First-principles data

ScZrPtPd in F-43m / r2SCAN-L (remark: doubtful: it includes the strain energy of another functional's geometry) / formation energy from the elements -0.9 eV/atom
famatinite Cu3SbS4 in I-42m, Sb-site Al, 1 in 4 / DFT (r2SCAN) / substitution energy E_sub -2.7 eV
Ti3Pd5 in P4/mmm, Ti-site As (next to 10 Pd and 4 Ti), 16.7% As / r2SCAN+rVV10 / electronic density of states near the Fermi level (within about 0.4 eV) 0.707 states/eV per atom
β-zinc molybdate, O-site Ge (2-fold site), 12.5% Ge / DFT (r2SCAN) (remark: doubtful: two programs disagree under PBEsol) / largest on-site spin moment 1.032 μB